Simulation summary

With r2SCAN, we obtain for TaCr2 on Si(110) an interface energy of 0.69 J m⁻².

Calculations on Fm-3m PbSe(111) on P-3m1 Er2O2Se(0001) with r2SCAN+rVV10 yield a work of separation of 0.29 J m⁻², a shortest interatomic distance across the interface of 2.85 Å and an interface dipole potential step ΔV of 0.01 eV.

With r2SCAN+rVV10, we obtain for P63/mmc C(0001) on P6/mmm YSi2(10-10) a work of separation of 0.31 J m⁻², a shortest interatomic distance across the interface of 3.43 Å and an interfacial contact potential of -0.13 eV.

With r2SCAN+rVV10, we obtain for P4/mbm Hf3Si2(110) on R-3m Ba3P2O8(0001) a shortest interatomic distance across the interface of 2.01 Å and an interface dipole potential step ΔV of 3.90 eV.

Calculations on a film of RbAu(110) (Pm-3m) on InGaSb2(100) (P-4m2) [zincblende (110)] with r2SCAN+rVV10 yield a work of separation of 0.62 J m⁻², a shortest interatomic distance across the interface of 2.49 Å and an interface dipole potential step ΔV of -2.27 eV.

Calculations on a ScGa contact on Ge(100) with r2SCAN yield an interface energy of -0.36 J m⁻².

With r2SCAN with HSE06 band edges, we obtain for a MgGa2 contact on α-Ga2O3(0001) (remark: this method failed its lab check) an n-type Schottky barrier height of -0.46 eV and a p-type Schottky barrier height of 5.09 eV.

With r2SCAN+rVV10, we obtain for a film of BaTe(100) (Fm-3m) on CuGaTe2(110) (I-42d) a work of separation of 0.34 J m⁻², a shortest interatomic distance across the interface of 2.67 Å and an interface dipole potential step ΔV of -1.15 eV.